Q: What does DFT-HSE06 give for Ge(W) in WO₃ [P4̄2₁m] (1 in 8)?
A: The calculated E_LUMO − E_HOMO is 1.603 eV, the net spin magnetic moment per cell is 2 Bohr magnetons and the largest on-site spin moment is 0.816 Bohr magnetons.

Q: What does DFT-PBEsol give for a neutral P-on-As antisite (site 1 of 2) in Ga7PAs2Sb4 [Imm2] (28-atom cell)?
A: The calculated E_LUMO − E_HOMO is 0.047 eV.